DFT results

Calculations on an O atom (neighbours Ga at 1.80 Å (which has 3 O), Zn at 2.20 Å (5 O), In at 2.22 Å (5 O), In at 2.40 Å (6 O); 2.51 Å from the defect) at an O vacancy (charge +2; the missing O was bonded to 2 In, 1 Ga and 1 Zn; nearest metals Ga at 2.2 Å, In at 2.3 Å, In at 2.6 Å, Zn at 3.7 Å and Zn at 3.7 Å) in low-density amorphous InGaZnO4 (5.53 g/cm³) with HSE06 on r²SCAN geometries (remark: such values missed their lab check; a learned potential made the glass; includes a lasting rearrangement of the glass) yield a ¹⁷O quadrupole coupling C_Q (eQV_zz/h) of 5.67 MHz and a η (EFG) of 0.27.